Computed values

Compound & Space group & Case & measured & Theory & Result \\
\hline
Ba$_{2}$OS & No. 166 & - & - & PBE+D3(BJ) & theoretical band gap 2.11 eV \\
ferroelectric NbLiO$_{3}$ & No. 161 & (11$\bar{2}$0) surface, 7.7 Å film & NbLiO3 (R3c): electron affinity 1.5 eV & PBEsol & electron affinity 4.32 eV \\